Computed values

clean GaN(101̄0) with adsorbed Si₂Cl₆, not dissociated, surface concentration 1.01E14 cm-2 | r²SCAN+rVV10 (remark: partly dissociated, with a bond stretched by over 18%; at best metastable, as a reacted form is lower in r2SCAN+rVV10) | shortest bond from adsorbate Cl to surface Ga: 2.31 Å | shortest bond from adsorbate Si to surface N: 1.76 Å | largest change in Si-Cl bond length on adsorption: 0.447 Å | largest change in Si-Si bond length on adsorption: 0.065 Å